[hybrid DFT (HSE06)] C10H16N2S2 in C2/c: theoretical Eg = 4.05 eV
[hybrid DFT (HSE06)] BaHg(SeO3)2 in R-3: theoretical Eg = 3.87 eV
[hybrid DFT (HSE06)] C16H36Ag2N8O8 in P-1: theoretical Eg = 5.00 eV
[hybrid DFT (HSE06)] C10H18BrNO4S in P21: theoretical Eg = 4.96 eV
[hybrid DFT (HSE06)] BaCu2ZrS4 in I222: theoretical Eg = 2.13 eV
[hybrid DFT (HSE06)] VPd2Au5 in Pbam: theoretical Eg = 0.00 eV
[hybrid DFT (HSE06)] K4HBrCl2 in P2/m: theoretical Eg = 4.91 eV
[DFT (r2SCAN)] Ba4Ir3Ag in Pm: theoretical Eg = 0.00 eV
[DFT (r2SCAN)] Sc5Zr5Bi6 in Amm2: theoretical Eg = 0.00 eV
[hybrid DFT (HSE06)] Fr2AgBiBr6 in Fm-3m: theoretical Eg = 2.09 eV
[DFT (r2SCAN)] KSbO(OH)4 in P-1: theoretical Eg = 4.12 eV
[hybrid DFT (HSE06)] Dy(IO3)3 (dysprosium iodate) in P21/c (remark: 4f levels left out): theoretical Eg = 5.02 eV